First-principles data

| formula | symmetry | functional | remark | mixing energy relative to Mn$_2$Mo and Mn$_2$W in the I4/mmm structure [meV/atom] |
|---|---|---|---|---|
| Mn$_6$Mo$_2$W | No. 69 | DFT (r2SCAN) | doubtful: the cell and its end members may not have kept one structure | 1.552 |
| Mn$_6$MoW$_2$ | No. 69 | DFT (r2SCAN) | doubtful: the cell and its end members may not have kept one structure | 1.496 |